Computed values

At the DFT (PBEsol) level, K2MgH4 (I4/mmm) (+3.6% biaxial strain in the (001) plane) shows a frequency of the lowest Γ-point optical mode (negative values denote imaginary frequencies) of 102.3 cm⁻¹, a mean clamped-ion dielectric constant of 3.268, an orientationally averaged refractive index in the long-wavelength limit of 1.808 and a signed birefringence (nε − nω) of -0.055.

According to revPBE+D3(BJ), w-BN (P63mc) has a frequency of the lowest Γ-point optical mode (negative values denote imaginary frequencies) of 479.9 cm⁻¹.

At the PET-OMat-S (machine-learned potential) level, Ga2Sb2PAs3 (Cm) shows a frequency of the lowest Γ-point optical mode (negative values denote imaginary frequencies) of 40.18 cm⁻¹.

According to MACE-MPA-0 (machine-learned potential), the Cr-Al compound CrAl5 (P6322) has a frequency of the lowest Γ-point optical mode (negative values denote imaginary frequencies) of 120.2 cm⁻¹.

Experimentally, AlP (F-43m) has an electronic permittivity of 7.54. According to DFT (PBE), wurtzite aluminum phosphide (P63mc) has a frequency of the lowest Γ-point optical mode (negative values denote imaginary frequencies) of 105.3 cm⁻¹ and a mean clamped-ion dielectric constant of 8.201.

At the DFT (PBEsol) level, fluorite titanium dioxide (Fm-3m) (remark: doubtful) shows a frequency of the lowest Γ-point optical mode (negative values denote imaginary frequencies) of 82.19 cm⁻¹.

At the MACE-MPA-0 (machine-learned potential) level, the Co-Ni-Pd compound CoNi2Pd (P3m1) shows a frequency of the lowest Γ-point optical mode (negative values denote imaginary frequencies) of 88.31 cm⁻¹.

According to DFT (PBE), SnSiC2 (P-4m2) has a frequency of the lowest Γ-point optical mode (negative values denote imaginary frequencies) of 230.8 cm⁻¹, a mean clamped-ion dielectric constant of 8.552, an orientationally averaged refractive index in the long-wavelength limit of 2.924 and a signed birefringence (nε − nω) of 0.045.

At the MACE-MPA-0 (machine-learned potential) level, TaNbN (tantalum niobium nitride) (Cm) shows a frequency of the lowest Γ-point optical mode (negative values denote imaginary frequencies) of 107.5 cm⁻¹.

According to DFT (PBEsol), BaI2 (Pnma) has a frequency of the lowest Γ-point optical mode (negative values denote imaginary frequencies) of 24.27 cm⁻¹, a mean clamped-ion dielectric constant of 4.612 and an orientationally averaged refractive index in the long-wavelength limit of 2.147.

According to DFT (PBEsol), Ga5InAs3Sb3 (Cm) has a frequency of the lowest Γ-point optical mode (negative values denote imaginary frequencies) of 34.85 cm⁻¹.

At the DFT-LDA level, TaP (tantalum phosphide) (I41md) (-2.4% axial strain in the [100] direction) shows a frequency of the lowest Γ-point optical mode (negative values denote imaginary frequencies) of 145.3 cm⁻¹.

According to MACE-MPA-0 (machine-learned potential), Tl2ZnSnS4 (thallium zinc tin sulfide) (C2/m) has a frequency of the lowest Γ-point optical mode (negative values denote imaginary frequencies) of 34.25 cm⁻¹.

According to PET-MAD-S 1.6 (machine-learned potential), Pb5Cl2Br8 (P4/n) (using the Ba5Cl2Br8 cell parameters) has a frequency of the lowest Γ-point optical mode (negative values denote imaginary frequencies) of -44.11 cm⁻¹.

At the DFT (PBEsol) level, Sr2GeMnO6 (P-3m1) (remark: not the ground state) shows a frequency of the lowest Γ-point optical mode (negative values denote imaginary frequencies) of -57.53 cm⁻¹.

At the r2SCAN meta-GGA level, BiPO4 (bismuth phosphate) (I41/amd) shows a frequency of the lowest Γ-point optical mode (negative values denote imaginary frequencies) of 78.39 cm⁻¹.

At the MACE-MPA-0 (machine-learned potential) level, Zn6S2Se3Te (P3m1) shows a frequency of the lowest Γ-point optical mode (negative values denote imaginary frequencies) of 28.64 cm⁻¹.

At the DFT (PBEsol) level, In5P2As2Sb (I-4m2) shows a frequency of the lowest Γ-point optical mode (negative values denote imaginary frequencies) of 33.48 cm⁻¹.

According to DFT (PBEsol), coesite (silica) (biaxial ε∥ = -1.5%, (001) plane) has a frequency of the lowest Γ-point optical mode (negative values denote imaginary frequencies) of 79.63 cm⁻¹.

According to SevenNet-0 (machine-learned potential), the Ru-Co-Ni compound Ru2Co3Ni5 (P-6m2) has a frequency of the lowest Γ-point optical mode (negative values denote imaginary frequencies) of 32.02 cm⁻¹.

According to DFT (PBEsol), Al8As7Sb (Pm) (+2% biaxial strain in the (001) plane, other dimensions held) has a frequency of the lowest Γ-point optical mode (negative values denote imaginary frequencies) of 56.32 cm⁻¹.

At the GFN1-xTB (tight binding) level, In6PAs5 (Cm) shows a frequency of the lowest Γ-point optical mode (negative values denote imaginary frequencies) of 10.50 cm⁻¹.

At the DFT-LDA level, alpha-titanium (P63/mmc) (+1% axial strain in the [1-100] direction) shows a frequency of the lowest Γ-point optical mode (negative values denote imaginary frequencies) of 107.0 cm⁻¹.

At the r2SCAN meta-GGA level, wurtzite mercury telluride shows a frequency of the lowest Γ-point optical mode (negative values denote imaginary frequencies) of 20.84 cm⁻¹.

According to r2SCAN meta-GGA, Y2ScAlN4 (yttrium scandium aluminum nitride) (P4mm) has a frequency of the lowest Γ-point optical mode (negative values denote imaginary frequencies) of -282.6 cm⁻¹.

At the PBE+D3(BJ) level, Ga2SeS (P63mc) (biaxial ε∥ = +0.75%, (0001) plane) shows a frequency of the lowest Γ-point optical mode (negative values denote imaginary frequencies) of 24.54 cm⁻¹.

According to PET-OMat-S (machine-learned potential), the Mg-Pd-Zn compound Mg2PdZn (P4/mmm) (+1% axial strain in the [001] direction) has a frequency of the lowest Γ-point optical mode (negative values denote imaginary frequencies) of 97.27 cm⁻¹.

According to DFT (PBE), cubic perovskite lead zirconate has a frequency of the lowest Γ-point optical mode (negative values denote imaginary frequencies) of -123.8 cm⁻¹.

According to PET-MAD-S 1.6 (machine-learned potential), the Ag-Al compound AgAl3 (P-6m2) has a frequency of the lowest Γ-point optical mode (negative values denote imaginary frequencies) of 80.40 cm⁻¹.

According to PET-OMat-S (machine-learned potential), Ta2HfC3 (tantalum hafnium carbide) (I4/mmm) has a frequency of the lowest Γ-point optical mode (negative values denote imaginary frequencies) of 135.3 cm⁻¹.

At the MACE-MPA-0+D3(BJ) (machine-learned potential) level, BiSbTe2 (P3m1) (-2.4% biaxial strain in the (0001) plane) shows a frequency of the lowest Γ-point optical mode (negative values denote imaginary frequencies) of 20.38 cm⁻¹.

According to MACE-MPA-0 (machine-learned potential), the Mg-Li-Sc-In compound Mg2LiSc3In2 (P-4m2) has a frequency of the lowest Γ-point optical mode (negative values denote imaginary frequencies) of 62.65 cm⁻¹.